At the DFT-PBE level, Ta2PbSiGe4 [P-42m] (+2% biaxial strain in the (001) plane, other dimensions held) shows an electronic density of states near the Fermi level (within about 0.2 eV) of 0.685 states/eV per atom, a strain energy E_s of 7.500 meV/atom and a mean biaxial stress (tension positive) of 2.189 GPa.